Calculated properties

When the reaction GeCl4(g) → GeCl3* + Cl* (dissociative adsorption) at two neighbouring top atoms (bare Si and bare Si) on Si(111) surface with its remaining dangling bonds terminated by H (1.15 nm² surface cell) is calculated with r2SCAN+rVV10, the product-state bond length of the newly formed Ge–Si bond is 2.41 Å and the product-state bond length of the newly formed Cl–Si bond is 2.08 Å.